With DFT (r2SCAN), we obtain for tetragonal B2Co9Ge4 in #121 a bulk modulus of 207 GPa.

Calculations on a dilute V solute in Hf24VGe15 in Imm2 with DFT-PBEsol (remark: with the V on Hf) yield a heat of solution of the dopant of 0.25 eV, a heat of solution of the dopant at saturation of 0.70 eV, a change of volume by one atom of the dopant of -7.3 Å³ and a binding energy of the dopant with a vacancy of 0.11 eV.

Calculations on a Sb dopant on a Si site (Sb_Si) in β-Mg2Si with a hydrogen-like model (on r²SCAN's band mass) (remark: a hydrogen-like estimate) yield a defect's donor level by HSE06, below the conduction-band bottom of 0.01 eV and a defect's deepest level by HSE06, from the nearer band edge of 0.01 eV.

Calculations on C on Sb's site in Sr5Sb2O2 in Ima2 with the study of a defect (r²SCAN+rVV10, against HSE06's band edges) yield a defect's formation energy in mid-gap, under the growth that favours it of 2.65 eV and a defect's formation energy in mid-gap on its cheapest site, under the growth that favours it of 2.65 eV.

With RPA, on RPBE's structures, we obtain for an orthorhombic CSiZr3(001) slab in #63 (sites: 1) an adsorption energy of H in the RPA of -1.32 eV.

Calculations on cubic FeGa3Sc in #221 with DFT (r2SCAN) yield a shear modulus of 57 GPa and a Young's modulus of 143 GPa.

Calculations on monoclinic AsFeO4 in #14 with r²SCAN+U yield a net magnetic moment of 0.00 μB per atom.

With r²SCAN, with faces that a learned potential relaxed and DFT didn't, we obtain for orthorhombic NiO4Os in #65 (face: (3 1 1)) a formation energy of a 5 nm particle, from slabs that a learned potential relaxed and DFT didn't of -1.067 eV per atom.

With hybrid DFT (HSE06), we obtain for orthorhombic BaMgO5Tb2 in #62 (remark: 4f levels left out) a computed band gap of 4.96 eV.

Calculations on scheelite-type AsLuO4 (ion: Cu, by: interstitial, directions: 1) with r²SCAN (on a learned potential's structures, which DFT didn't relax again where its forces were small, with any size correction from that potential's own relaxations) yield a migration barrier for interstitial Cu along the easiest path of 1.519 eV.

With r²SCAN, against HSE06's band edges, we obtain for an Au interstitial (Au_i) in ferroelectric orthorhombic HfO2 a defect's donor level, below the conduction-band bottom of 2.80 eV, a defect's acceptor level, above the valence-band top of 3.28 eV and a defect's deepest level, from the nearer band edge of 2.80 eV.

With DFT (r2SCAN), we obtain for Ti4MoTe4 in I4/m (no spin) a formation energy of -0.72 eV per atom.